DFT results

[DFT-r2SCAN] 2H-silicon carbide (remark: doubtful): mixing energy relative to Si and C in the P63/mmc structure = -377.8 meV atom⁻¹